Calculated properties

According to r2SCAN meta-GGA, tetragonal BaCu6As2 [P4/mmm] has a shortest Cu–As distance of 2.42 Å, a shortest Cu–Cu distance of 2.50 Å and a shortest Ba–As distance of 3.44 Å.
According to r2SCAN meta-GGA, trigonal SiC [P3m1] has a shortest Si–C distance of 1.88 Å.
According to r2SCAN+rVV10, tetragonal TiBi [P4/nmm] has a shortest Ti–Ti distance of 2.88 Å and a shortest Ti–Bi distance of 2.93 Å.
At the r2SCAN meta-GGA level, monoclinic CaFeO3 shows a shortest Fe–O distance of 1.87 Å and a shortest Ca–O distance of 2.34 Å.
At the r2SCAN+rVV10 level, trigonal ZnInSbF6 [P3] shows a shortest Zn–F distance of 1.98 Å, a shortest Sb–F distance of 2.03 Å and a shortest In–F distance of 2.44 Å.
At the r2SCAN meta-GGA level, monoclinic Mn3O(PO4)3 [P21/m] shows a shortest P–O distance of 1.50 Å and a shortest Mn–O distance of 1.85 Å.
At the r2SCAN meta-GGA level, tetragonal HfCuGe2 [P4/nmm] shows a shortest Cu–Ge distance of 2.46 Å, a shortest Ge–Ge distance of 2.66 Å and a shortest Hf–Ge distance of 2.78 Å.
At the r2SCAN+rVV10 level, monoclinic Mg2P2Se6 [C2/m] shows a shortest P–Se distance of 2.19 Å and a shortest Mg–Se distance of 2.74 Å.
According to r2SCAN+rVV10, rhombohedral MgIn2Te4 [R-3m] has a shortest In–Te distance of 2.71 Å and a shortest Mg–Te distance of 2.93 Å.
At the r2SCAN meta-GGA level, orthorhombic Bi2W2O9 [Pbcn] shows a shortest W–O distance of 1.77 Å and a shortest Bi–O distance of 2.18 Å.
At the r2SCAN meta-GGA level, orthorhombic BaZn2Si2O7 [Cmcm] shows a shortest Si–O distance of 1.61 Å, a shortest Zn–O distance of 1.94 Å and a shortest Ba–O distance of 2.66 Å.
According to r2SCAN meta-GGA, rhombohedral Cu3MgFe2O8 [R-3m] has a shortest Fe–O distance of 1.86 Å, a shortest Cu–O distance of 1.99 Å and a shortest Mg–O distance of 2.05 Å.
According to r2SCAN meta-GGA, monoclinic Sc3Se4 [C2/m] has a shortest Sc–Se distance of 2.67 Å.
At the r2SCAN meta-GGA level, beta-CuGaO2 shows a shortest Ga–O distance of 1.85 Å and a shortest Cu–O distance of 1.96 Å.
At the r2SCAN+rVV10 level, monoclinic Sn2SeS3 [Pm] shows a shortest Sn–S distance of 2.57 Å and a shortest Sn–Se distance of 2.68 Å.
At the r2SCAN+rVV10 level, monoclinic MgZnInCl5 [C2/c] shows a shortest Zn–Cl distance of 2.27 Å, a shortest Mg–Cl distance of 2.41 Å and a shortest In–Cl distance of 3.03 Å.
According to r2SCAN+rVV10, rhombohedral Eu2TeBr2 [R-3m] has a shortest Eu–Br distance of 3.02 Å and a shortest Eu–Te distance of 3.25 Å.
At the r2SCAN meta-GGA level, tetragonal Ba3Bi2O7 [I4/mmm] shows a shortest Bi–O distance of 2.19 Å and a shortest Ba–O distance of 2.54 Å.
At the r2SCAN meta-GGA level, KV4O8 [I4/m] shows a shortest V–O distance of 1.82 Å and a shortest K–O distance of 2.89 Å.
According to r2SCAN meta-GGA, PuRh3B2 [P6/mmm] has a shortest Rh–B distance of 2.17 Å and a shortest Pu–Pu distance of 2.89 Å.
At the r2SCAN meta-GGA level, monoclinic Cu3PSe3S [Cm] shows a shortest P–S distance of 2.12 Å, a shortest Cu–S distance of 2.25 Å and a shortest P–Se distance of 2.27 Å.
According to r2SCAN meta-GGA, SrNiF6 [R-3m] has a shortest Ni–F distance of 1.77 Å and a shortest Sr–F distance of 2.65 Å.
According to r2SCAN+rVV10, orthorhombic PdTe4 [Pmna] has a shortest Pd–Te distance of 2.70 Å.
At the r2SCAN+rVV10 level, tetragonal KAgSe [P4/nmm] shows a shortest Ag–Se distance of 2.79 Å and a shortest K–Se distance of 3.29 Å.